DFT results

1. surface reaction SiHOC(CF₃)(CHC(CF₃)(O))(ads) → hfac(ads) + SiH(ads) on Rh(111), hfac: hexafluoroacetylacetonate: rev-vdW-DF2 (remark: not checked against measurements) reaction energy with each species adsorbed separately 0.27 eV